According to HSE, a Br dopant on a S site in TiS (titanium(II) sulfide) (space group P6̄m2, #187) (1 out of 18) (remark: doubtful: it includes the strain energy of another functional's geometry) has a ΔE_sub of 2.60 eV. At the HSE level, a (001) thin film of BaMg₂Au (thickness ≈ 13 Å, indices referred to the ordered cell, Li substituted for the outermost Mg) shows an electronic density of states near the Fermi level (within about 0.2 eV) of 0.552 states/eV per atom. According to r²SCAN, Ca₄Nb₄Sn₃Ge (space group Amm2, #38) has an electronic density of states near the Fermi level (within about 0.4 eV) of 0.582 states/eV per atom and a formation energy referenced to the I4/mmm phases of CaNbGe and CaNbSn of 7.359 meV atom⁻¹. At the HISS level, the (11-20) surface of GdCuO2 (space group R-3m) (3.6 Å film) shows a largest atomic spin magnetic moment of 6.882 μ_B.